Calculated properties

[BEEF-vdW on rescaled rev-vdW-DF2 geometries] hydrogen atom adsorbed on the (0001) surface of ruthenium, 1.7 hydrogen atoms per square nanometre, energetically most favourable site (remark: the same calculation in rev-vdW-DF2 missed its lab check on pure metals): adsorption energy per H atom with respect to H2 gas (negative when exothermic) = -0.42 eV
[detailed balance with unit sticking on rev-vdW-DF2] SiCl3CH2CHCH2 on δ-Ni2Si(100), Ni-terminated, in the b < a < c axis setting (remark: this method missed its lab check on binding energies): log10(k_d/s⁻¹) for desorption at 200 °C = 1.0, log10(k_d/s⁻¹) for desorption at 300 °C = 4.1, log10(k_d/s⁻¹) for desorption at 400 °C = 6.2
[CCSD(T)//PBE0-D3(BJ)] the gas-phase reaction Sc(OiPr)3 + H2O → Sc(OH)(OiPr)2 + iPrOH (remark: not checked against measurements; the saddle lies below the separated products; the reactants first form a complex; the barrier from the reactants' complex may be much higher): Δ‡H (one step, 298 K, from separated reactants) = -78.4 kJ mol⁻¹
[DFT-HSE06] vacant O site near the boundary between non-crystalline Al2O3 and non-crystalline InGaZnO4, z = 2.5 Å into a-InGaZnO4 (z = 0 at interface 2), bonding neighbors: 1 Ga, 2 In, 1 Zn (remark: one site in one model): net spin magnetic moment in charge state 0 = 0.00 μB, d_min(Ga-In) across the vacancy, q = 0 = 2.69 Å
[transition-state theory on ωB97M-V//r²SCAN+rVV10] methylated a-SiO2 representing SiOCH, with surface densities of 2.8 nm⁻² for Si-CH3 and 1.4 nm⁻² for OH, reaction O-H* + AlHMe2 → O-AlHMe* + CH4 (AlHMe2 = hydridodimethylaluminium), 1.45 nm² supercell, gas pressure 10 Pa (remark: r2SCAN+rVV10 missed its lab check on sticking probabilities; one patch of a glass that a learned potential made; the slab may have a lower form; with estimated vibrations): log10 of the rate constant from the adsorbed state in s⁻¹ at 250 °C = 7.2
[harmonic transition-state theory on rev-vdW-DF2] the reaction SiH4* + F* → SiH3* + HF* on Mo(110) precovered with 10.7 F per nm², 1.12 nm² cell (remark: this method missed its lab check on clean surfaces' barriers; the layer rearranges into a higher form than its reference, and a lower one may exist; an adsorbed state may be short-lived; it may split as it lands; the layer has a lower arrangement that the search missed; the barrier may be too high, as the path starts above the reactants' lowest state; only an estimate, as no saddle converged): lg(k_f/s⁻¹) at 200 °C, site-normalised, unit coverages = -5.9, lg(k_f/s⁻¹) at 300 °C, site-normalised, unit coverages = -2.6, lg(k_f/s⁻¹) at 400 °C, site-normalised, unit coverages = -0.3
[PBEsol (partly with r²SCAN force constants) + T-matrix and Boltzmann transport] diamond cubic silicon [Fd-3m, No. 227], substitutional H dopant, charge state +1, off-site H (interstitial–vacancy-like), free-carrier scattering neglected, defect concentration 1×10²⁰ cm⁻³ (remark: the same calculation in r2SCAN missed its lab check on dopants that give free carriers; from a small supercell, whose images affect the defect strongly; rough, as an atom is too loosely held to be harmonic; sensitive to a small gap between the defect's levels): average phonon-defect scattering rate at 1 THz due to force-constant changes only = 64 ns⁻¹, average phonon-defect scattering rate at 1.5 THz due to force-constant changes only = 150 ns⁻¹, average phonon-defect scattering rate at 2 THz due to force-constant changes only = 330 ns⁻¹, average phonon-defect scattering rate at 3 THz due to force-constant changes only = 75 ns⁻¹, average phonon-defect scattering rate at 4 THz due to force-constant changes only = 120 ns⁻¹, average phonon-defect scattering rate at 6 THz due to force-constant changes only = 110 ns⁻¹
[RPBE//rev-vdW-DF2] N2H4* decomposition to 2 NH2* on the acetylacetonate-covered Rh(111) surface (1.3 ligands/nm²), 1.57 nm² cell, acac: acetylacetonate (remark: not checked against measurements): ΔE of reaction with adsorbates at infinite separation = -1.04 eV
[DFT-r2SCAN] a-InGaZnO (In:Ga:Zn = 3:1:1), O atom (bonded to 1 In and 2 Ga; 3.64 Å from the defect) at interstitial H (charge +1; as a hydroxyl; nearest metals In at 2.6 Å, Zn at 2.7 Å, In at 2.7 Å, Ga at 2.7 Å and In at 2.8 Å) (remark: not checked against measurements; a learned potential made the glass; without the cell's charged background, about 0.2 eV higher per unit of positive charge; with the core hole its sign may differ): O 1s BE shift (initial state only) vs. mean O BE of the defect-free film = 0.47 eV, initial-state O 1s core-level shift (CLS) from the same atom's binding energy in the pristine structure = 0.03 eV
[LAK ΔSCF on r²SCAN geometries] amorphous ZrO2 film with TiN(001) top and bottom electrodes and 5.2 × 10¹⁴ cm⁻² of extra oxygen, O atom (bonded to 2 Ti at 1.88 to 2.13 Å and 2 Zr at 2.31 to 2.68 Å; 1.8 Å into the amorphous ZrO2 from the electrode's outer plane) in a stack (remark: atoms' shifts narrowly missed their lab check; one small model of the interface; the oxide's binding energies are probably too high): E_B(O 1s) relative to E_F, calibrated to one measured peak = 529.29 eV
[ωB97M-V/SMD//B3LYP-D4 with no outer waters] aqueous conversion of [Ga(C6H5O2)(H2O)4]²⁺ (octahedral, singlet, ligand bound by 1 phenolic O and 1 phenolic OH, protonated at coordinated phenolic O) to [Ga(C6H5O2)(H2O)5]²⁺ (octahedral, singlet, ligand bound by 1 phenolic O, protonated at phenolic O), balanced by liquid water; ligand, in any protonation state: catecholate (remark: not checked against measurements): ΔG° at 25 °C = 5.7 kJ mol⁻¹
[ωB97M-V//r²SCAN+rVV10] atomic F adsorbed on hydroxylated monoclinic HfO2(-111), with 2.3 terminal OH and 2.3 bridging OH per nm², coverage 0.76 per nm² (remark: not checked against measurements): E_ads (negative for stable adsorption) = -2.54 eV, adsorption energy relative to ½ F2 = -1.72 eV
[r²SCAN+rVV10] HfO2 (polar orthorhombic, No. 29) doped with La and Ta on 6.25% and 6.25% of the cation sites respectively, (001) film, in-plane biaxial strain +2%, a single quasi-random Hf28La2Ta2O64 configuration: effective number of nearest neighbors of O = 3.2, d_mean(O), bond length = 2.140 Å
[r²SCAN+rVV10] a free-standing (01-11) film of 6 cation layers cut from hexagonal (P-3m1) La2O3, indexed on a 3.9 × 3.9 × 6.1 Å cell, 2×1 cell, with 1 × (O replaced by 2 F) on each face per 55 Å² cell (remark: not checked against measurements): average bond length of 2-fold coordinated surface F = 2.38 Å, average q_Bader of surface F bound to 2 cations = -0.81 e, average bond length of 3-fold coordinated surface F = 2.54 Å, average q_Bader of surface F bound to 3 cations = -0.84 e, average bond length of 3-fold coordinated surface O = 2.38 Å, average q_Bader of surface O bound to 3 cations = -1.37 e
[rev-vdW-DF2] adsorbed Si2H6 on the Si-terminated (011) surface of MnP-type RhSi (axis convention b < a < c) (remark: some starts fell apart, so it may be short-lived): minimum bond length from adsorbed-species hydrogen to surface rhodium = 1.70 Å, minimum bond length from adsorbed-species silicon to surface rhodium = 2.34 Å, shortest Si(adsorbate)–Si(surface) bond length = 2.59 Å, minimum bond length from adsorbed-species hydrogen to surface silicon = 1.70 Å, largest Si-H bond length inside the adsorbate = 1.78 Å, d(Si–Si) in the adsorbate = 2.35 Å
[r²SCAN+rVV10] hydrogen adatom on a free-standing MoSe2 monolayer, θ = 0.66 nm⁻²: Bader charge on the adsorbate (net, positive for electron loss) = -0.31 e, adsorbate-induced shift of the vacuum level = 0.00 eV, size of the Hirshfeld-partitioned spin moment on the adsorbed species = 0.01 μB